Computed values

[r2SCAN+rVV10] Zr(NEtMe)4 adsorbed on amorphous SiO2 with 4.1 OH per nm², molecular adsorption, coverage 0.69 nm⁻² (remark: one small patch, and a learned potential made the glass; the surface is metastable, as it has a lower form; at best metastable, as a reacted form is lower in r2SCAN+rVV10): deformation energy of the substrate = 0.39 eV, adsorbate distortion energy = 0.37 eV, adsorbate-surface interaction energy relative to the deformed fragments = -2.24 eV, non-local van der Waals contribution to the adsorption energy = -0.68 eV